Simulation summary

With DFT (r2SCAN), we obtain for orthorhombic LiScFe2Ge2 (space group Pmn21, no. 31) a mass per unit volume of 5.35 g/cm^3, a decomposition energy ΔEd (compound minus competing phases) of 94 meV/atom, an energy of cohesion of 4.11 eV per atom and a density of states at the Fermi energy of 0.34 per eV per atom.